Simulation summary

When the reaction RuO4 → RuO3* + O* at a full inhibitor layer of methanesulfonic acid (bound by MeSO3H → CH3SO3* + ½ H2; 5.6 per nm²), less one molecule per cell, on bare TiN(100) (1.78 nm² cell, gas at 10 Pa) is calculated with transition-state theory on r2SCAN+rVV10 (remark: not checked against measurements; a higher saddle may lie on the way; no saddle was found; the products lie above the transition state; with estimated vibrations), the log10 of the one-way (forward) rate per site in s⁻¹ at 250 °C, with no reverse reaction is -3.0.

When the reaction HfCl4 → HfCl3* + Cl* at a full inhibitor layer of butylphosphonic acid (bound by BuPO3H2 → PC4H10O3* + H*; 2.8 per nm²), less one molecule per cell, on wurtzite CoO(0001) with 5.7 bridging OH per nm² (a model of native cobalt oxide) (1.40 nm² supercell, gas pressure 10 Pa) is calculated with transition-state theory on rev-vdW-DF2//r2SCAN+rVV10 (remark: not checked against measurements; from a constrained structure, not a true saddle; no saddle was found; this method nearly closes the oxide's gap; with estimated vibrations), the log10 of the one-way (forward) rate per site in s⁻¹ at 250 °C, with no reverse reaction is 4.1.

We ran transition-state theory on optB88-vdW//r2SCAN+rVV10 on the reaction Hf(NO3)4 → Hf(NO3)3* + NO3* at a full inhibitor layer of acetic acid (bound by AcOH + OH* → C2H3O2* + H2O; 6.7 per nm²) on amorphous HfO$_2$ with 6.7 OH/nm² (1.19 nm² supercell, gas pressure 10 Pa) (remark: not checked against measurements; a higher saddle may lie on the way; a surface atom is drawn up, over an unknown barrier; no saddle was found; one patch of a glass that a learned potential made; the products lie above the transition state; with estimated vibrations) and found that its log10 of the one-way (forward) rate per site in s⁻¹ at 250 °C, with no reverse reaction is -7.6.

When the reaction Ru(EtCp)2 → C14H17Ru* + H* (by C-H scission; Ru(EtCp)2 = bis(ethylcyclopentadienyl)ruthenium) at a full inhibitor layer of 3-hexyne (bound by hexyne + H* → C6H11*; 2.7 per nm²) on a-MoO$_3$ surface (4.1 OH nm⁻²) representing the native oxide of molybdenum (1.46 nm² supercell, gas pressure 10 Pa) is calculated with transition-state theory on HSE06-D3(BJ)//r2SCAN+rVV10 (remark: not checked against measurements; a higher saddle may lie on the way; no saddle was found; one patch of a glass that a learned potential made; the products lie above the transition state; with estimated vibrations), the log10 of the one-way (forward) rate per site in s⁻¹ at 250 °C, with no reverse reaction is 1.8.

When the reaction HfCl4 → HfCl3* + Cl* at a full inhibitor layer of (dimethylamino)trimethylsilane (bound by SiMe3(NMe2) → SiC5H14N* + ½ H2; 2.0 per nm²) on clean Cu(100) (1.01 nm² supercell, gas pressure 10 Pa) is calculated with transition-state theory on r2SCAN+rVV10 (remark: not checked against measurements; from a constrained structure, not a true saddle; the inhibitors move aside, over an unknown barrier; the top may be a constrained point on the way into the layer; with estimated vibrations), the log10 of the one-way (forward) rate per site in s⁻¹ at 250 °C, with no reverse reaction is 0.9.

We ran transition-state theory on rev-vdW-DF2//r2SCAN+rVV10 on the reaction HfCl4 → HfCl3* + Cl* at a full inhibitor layer of acetone (bound by acetone → C3H5O* + ½ H2; 4.7 per nm²), less one molecule per cell, on clean W(110) (1.48 nm² supercell, gas pressure 10 Pa) (remark: not checked against measurements; a lower path may exist; from a constrained structure, not a true saddle; no saddle was found; with estimated vibrations) and found that its log10 of the one-way (forward) rate per site in s⁻¹ at 250 °C, with no reverse reaction is 2.1.

We ran transition-state theory on r2SCAN+rVV10 on the reaction [C7H5O2]* + MoCl5 → Cl* + [C7H5O2]MoCl4* at a full inhibitor layer of benzoic acid (bound by PhCOOH → C7H5O2* + ½ H2; 2.0 per nm²) on bare Mo(110) (1.54 nm² cell, gas at 10 Pa) (remark: not checked against measurements; a higher saddle may lie on the way; no saddle was found; the products lie above the transition state; with estimated vibrations) and found that its log10 of the one-way (forward) rate per site in s⁻¹ at 400 °C, with no reverse reaction is 4.1.